Computed values

Ge2SiSn [Cm, monoclinic], R3m order with 75% unlike pairs / revTPSS (remark: doubtful: it includes the strain energy of another functional's geometry) / energy relative to the Cm ordering with 62% unlike pairs 33.09 meV/atom